Simulation summary

bare monoclinic HfO2(-111), C atom (bonded to H, 2 C and Mg; one of 3 alike) of intact adsorbed MgCp2, coverage 0.76 per nm²; r2SCAN ΔSCF on r2SCAN+rVV10 geometries (remark: its lab check passed, but had no case like this; partly dissociated, with a bond stretched by over 18%); C 1s core ionization energy (relative to the vacuum level of the surface with no adsorbate, calibrated using one experimental peak): 289.28 eV